According to DD-r2SCANH with spin-orbit coupling, Sr₂TlSbO₆ [No. 148] has a DD-r2SCANH minimum direct gap minus fundamental gap of 0.00 eV.
According to DD-r2SCANH with spin-orbit coupling, TaBiSr₂O₆ [No. 4] has a DD-r2SCANH minimum direct gap minus fundamental gap of 0.10 eV.
At the DD-r2SCANH with spin-orbit coupling level, rhombohedral sodium metaniobate [No. 161] shows a DD-r2SCANH minimum direct gap minus fundamental gap of 0.00 eV.
According to DD-r2SCANH with spin-orbit coupling, Sc₂YSe₃Cl₃ [No. 13] has a DD-r2SCANH minimum direct gap minus fundamental gap of 0.10 eV.
At the DD-r2SCANH with spin-orbit coupling level, β-gallium oxide hydroxide shows a DD-r2SCANH minimum direct gap minus fundamental gap of 0.00 eV.
According to DD-r2SCANH with spin-orbit coupling, InCuGeSe₄ [No. 82] has a DD-r2SCANH minimum direct gap minus fundamental gap of 0.00 eV.
According to DD-r2SCANH with spin-orbit coupling, NbAgK₂O₄ [No. 38] has a DD-r2SCANH minimum direct gap minus fundamental gap of 0.36 eV.
According to DD-r2SCANH with spin-orbit coupling, Zn2PCl [Pmc21] has a DD-r2SCANH minimum direct gap minus fundamental gap of 0.17 eV.
At the DD-r2SCANH with spin-orbit coupling level, Tl2MgSe2 [P-4m2] shows a DD-r2SCANH minimum direct gap minus fundamental gap of 0.81 eV.
At the DD-r2SCANH with spin-orbit coupling level, NbCuCs₂Te₄ [No. 70] shows a DD-r2SCANH minimum direct gap minus fundamental gap of 0.22 eV.
At the DD-r2SCANH with spin-orbit coupling level, K2NaInP2 [Ibam] shows a DD-r2SCANH minimum direct gap minus fundamental gap of 0.00 eV.
According to DD-r2SCANH with spin-orbit coupling, La₃ONS₂ [No. 12] has a DD-r2SCANH minimum direct gap minus fundamental gap of 0.00 eV.
According to DD-r2SCANH with spin-orbit coupling, CsTe2O6 [R-3m] has a DD-r2SCANH minimum direct gap minus fundamental gap of 0.00 eV.
At the DD-r2SCANH with spin-orbit coupling level, LaRb₅O₄ [No. 59] shows a DD-r2SCANH minimum direct gap minus fundamental gap of 0.00 eV.
At the DD-r2SCANH with spin-orbit coupling level, Mo₂B₂TeSe₅ [No. 156] shows a DD-r2SCANH minimum direct gap minus fundamental gap of 0.63 eV.
At the DD-r2SCANH with spin-orbit coupling level, Al₄CaSrSe₈ [No. 89] shows a DD-r2SCANH minimum direct gap minus fundamental gap of 0.00 eV.